Computed values

- Ta10Ge3Si3 in Fmm2, neutral Ge vacancy (next to 1 Si and 8 Ta), 32-atom cell: revTPSS electronic DOS in a window of about ±0.4 eV centered on the Fermi energy 0.365 states/eV per atom
- Zn₅Cd in P6̄m2, substitutional Al impurity at the Zn site (site 3 of 3), 1-in-20 replacement: DFT-r2SCAN electronic DOS in a window of about ±0.4 eV centered on the Fermi energy 0.265 states/eV per atom
- Ti2S3Se in P3m1, neutral Se vacancy, 24-atom cell: DFT (LDA) (remark: doubtful) electronic DOS in a window of about ±0.4 eV centered on the Fermi energy 0.433 states/eV per atom
- ordered Ta₀.₇₅Nb₀.₂₅Se₂ in P6̄m2, neutral Ta vacancy (site 2 of 2), cell size N_atoms = 36: PBE+rVV10L electronic DOS in a window of about ±0.4 eV centered on the Fermi energy 0.551 states/eV per atom
- Al₂PdLi in Fm3̄m, substitutional Ni impurity at the Pd site, Ni doping level: 12.5%: optB88-vdW (remark: doubtful) electronic DOS in a window of about ±0.4 eV centered on the Fermi energy 0.217 states/eV per atom
- ordered W₀.₅Mo₀.₅Te₂, substitutional Sb impurity at the Te site (site 2 of 4) in a sheet, 1-in-24 replacement: DFT-r2SCAN electronic DOS in a window of about ±0.4 eV centered on the Fermi energy 0.232 states/eV per atom
- Pt2ZnAg in P4/mmm, Cd substituting for Ag, 1 in 8: DFT-PBE electronic DOS in a window of about ±0.4 eV centered on the Fermi energy 0.394 states/eV per atom
- NbZr₃C₄ in R3̄m, substitutional Hf impurity at the Nb site, 1-in-4 replacement: DFT-PBEsol electronic DOS in a window of about ±0.4 eV centered on the Fermi energy 0.224 states/eV per atom
- silver antimony telluride (AgSbTe₂) in P4/mmm: DFT (LDA) electronic DOS in a window of about ±0.4 eV centered on the Fermi energy 0.445 states/eV per atom
- Al₅Cu₃Ru₂ in P4/mmm, substitutional Zn impurity at the Al site (next to 6 Al and 8 Ru), 1-in-20 replacement: DFT-PBE electronic DOS in a window of about ±0.4 eV centered on the Fermi energy 0.364 states/eV per atom
- Mo₂NbCN₂ in P6̄m2, neutral C self-interstitial, cell size N_atoms = 24: DFT-PBEsol electronic DOS in a window of about ±0.4 eV centered on the Fermi energy 0.288 states/eV per atom
- GaSc₅ZrTe₂ in Amm2: DFT-PBEsol electronic DOS in a window of about ±0.4 eV centered on the Fermi energy 0.912 states/eV per atom, mixing energy relative to Sc₆GaTe₂ and Zr₆GaTe₂ in the P6̄2m structure -14.28 meV per atom
- Ga₇Al₅C₃ in P1: DFT-r2SCAN electronic DOS in a window of about ±0.4 eV centered on the Fermi energy 0.217 states/eV per atom
- C16 NiZr₂ in I4/mcm, substitutional Au impurity at the Ni site, 1-in-8 replacement: DFT-PBE electronic DOS in a window of about ±0.4 eV centered on the Fermi energy 1.196 states/eV per atom
- Sn₄CuAuNi₂ in P2/m: DFT-PBE electronic DOS in a window of about ±0.4 eV centered on the Fermi energy 0.426 states/eV per atom
- beta-Nb2N in P-31m, Ta substituting for Nb, 5.56% Ta: DFT-PBE electronic DOS in a window of about ±0.4 eV centered on the Fermi energy 0.411 states/eV per atom
- Ni₂PdPtSiGe₃ in Pm: DFT (LDA) electronic DOS in a window of about ±0.4 eV centered on the Fermi energy 0.285 states/eV per atom
- NaIn2 in P6/mmm, neutral B interstitial, 36-atom cell: DFT-PBE electronic DOS in a window of about ±0.4 eV centered on the Fermi energy 0.405 states/eV per atom
- GeSi3 in R-3, As substituting for Ge, 1 in 8: GFN1-xTB (tight binding) electronic DOS in a window of about ±0.4 eV centered on the Fermi energy 0.227 states/eV per atom
- Al₂CuIr in Pmmm, neutral Ir vacancy, biaxially strained by -3% in the (100) plane, cell of 32 atoms: DFT-PBE electronic DOS in a window of about ±0.4 eV centered on the Fermi energy 0.311 states/eV per atom
- Fe₂BiLaO₆ in R3, substitutional Ti impurity at the Fe site (site 2 of 2), Ti doping level: 25%: vdW-DF-cx electronic DOS in a window of about ±0.4 eV centered on the Fermi energy 0.347 states/eV per atom, spin polarization P close to the Fermi level -95.75 %, net spin magnetisation per cell 10 Bohr magnetons, maximum site-projected spin moment 3.623 Bohr magnetons
- Sc₂PBr₃ in P4/mmm, neutral Br vacancy (4-fold site), cell size N_atoms = 24: DFT-PBE (remark: doubtful) electronic DOS in a window of about ±0.4 eV centered on the Fermi energy 0.469 states/eV per atom
- MoNbSe₄, atomically thin sheet: DFT-r2SCAN electronic DOS in a window of about ±0.4 eV centered on the Fermi energy 0.520 states/eV per atom
- YCI in C2/m: PBE+D3(BJ) electronic DOS in a window of about ±0.4 eV centered on the Fermi energy 0.261 states/eV per atom
- hexagonal close-packed titanium, neutral monovacancy, cell size N_atoms = 36: DFT-PBE electronic DOS in a window of about ±0.4 eV centered on the Fermi energy 1.305 states/eV per atom
- MoSnS₂Se₂ in P3m1: DFT-PBEsol electronic DOS in a window of about ±0.4 eV centered on the Fermi energy 0.258 states/eV per atom
- Si₂CGe in Pmm2, neutral Si vacancy (next to 4 Ge), cell size N_atoms = 32: DFT-PBEsol (remark: doubtful) electronic DOS in a window of about ±0.4 eV centered on the Fermi energy 0.193 states/eV per atom
- MoWTi₂S₈ in P3m1, substitutional As impurity at the S site (site 5 of 8), 1-in-24 replacement: PBE+D3(BJ) electronic DOS in a window of about ±0.4 eV centered on the Fermi energy 0.331 states/eV per atom
- CuCaP in P6₃/mmc, neutral P self-interstitial, cell size N_atoms = 24: DFT (LDA) electronic DOS in a window of about ±0.4 eV centered on the Fermi energy 0.271 states/eV per atom
- Sc₅Si₃ in P6₃/mcm, substitutional Ti impurity at the Sc site (8-fold site), Ti doping level: 5%: revPBE (remark: doubtful: the average over energy may be far from the value at the Fermi level itself, and can even change the other way) electronic DOS in a window of about ±0.4 eV centered on the Fermi energy 0.742 states/eV per atom
- fcc elemental silver, substitutional Li atom, 1-in-27 replacement: DFT-PBEsol (remark: doubtful) electronic DOS in a window of about ±0.4 eV centered on the Fermi energy 0.274 states/eV per atom
- Co₅Ru₂Ge₂Si₂ in P3m1: DFT-PBEsol electronic DOS in a window of about ±0.4 eV centered on the Fermi energy 1.022 states/eV per atom, spin polarization P close to the Fermi level -18.28 %, maximum site-projected spin moment 1.233 Bohr magnetons